Computed values

LaMo2SiGeC (P4mm)
functional: vdW-DF2
formation enthalpy: -0.34 eV per atom

W5Ta (P4/mmm, no. 123)
functional: PET-MAD-S 1.6 (machine-learned potential)
formation enthalpy: -0.04 eV per atom

K2ReF6 (dipotassium hexafluororhenate) (P-3m1, no. 164)
functional: LDA
remark: doubtful: it includes the strain energy of another functional's geometry
formation enthalpy: -2.62 eV per atom

Cu2ZnHfS4 (Pmn2_1, no. 31)
functional: BLYP
remark: doubtful: it includes the strain energy of another functional's geometry
formation enthalpy: -0.95 eV per atom

AuCu2GeTe4 (I-42m, no. 121)
functional: PET-MAD-S 1.6 (machine-learned potential)
formation enthalpy: -0.11 eV per atom

ordered Zr2Zn0.5Cd0.5 (P4/nmm, no. 129)
functional: TM
remark: doubtful: it includes the strain energy of another functional's geometry
formation enthalpy: -0.14 eV per atom

HfCo2Ga (P4_2/mmc, no. 131)
functional: SCAN+rVV10
remark: doubtful: it includes the strain energy of another functional's geometry
formation enthalpy: -0.40 eV per atom

Zr4TaC4 (I4/m)
functional: PET-OMAD-S (machine-learned potential)
formation enthalpy: -0.86 eV per atom

TaCr2Co5 (Cmmm, no. 65)
functional: WC
remark: doubtful: it includes the strain energy of another functional's geometry
formation enthalpy: 0.03 eV per atom

PtPdNiSi3 (Pm)
functional: PBEsol
formation enthalpy: -0.57 eV per atom

BaPdF5 (Immm)
functional: LDA
remark: doubtful: it includes the strain energy of another functional's geometry
formation enthalpy: -2.64 eV per atom

HfTaO4 (P4/nmm, no. 129)
functional: LAK
remark: doubtful: it includes the strain energy of another functional's geometry
formation enthalpy: -3.19 eV per atom

RbTlCu2H4 (F-43m)
functional: HSE06
formation enthalpy: 0.06 eV per atom

Fe2Co3Ge (P-3m1, no. 164)
functional: MACE-MPA-0 (machine-learned potential)
formation enthalpy: -0.13 eV per atom

Zr3Sb4 (I4/mmm)
functional: HSE06
remark: doubtful: it includes the strain energy of another functional's geometry
formation enthalpy: -0.67 eV per atom

Pd8Si2Bi (C2/m, no. 12)
functional: HSE06
remark: doubtful: it includes the strain energy of another functional's geometry
formation enthalpy: -0.68 eV per atom